Calculated properties

defect complex of an oxygen vacancy and an added hydrogen atom near the a-ZrO₂/a-Al₂O₃ heterointerface, at a depth of 0.1 Å in amorphous Al₂O₃ from interface 1 / TASK (remark: one site in one model; includes a wider rearrangement of the stack; the same calculation in HSE06 missed its lab check) / (0/-1) charge transition level above the VBM of amorphous ZrO₂: 4.28 eV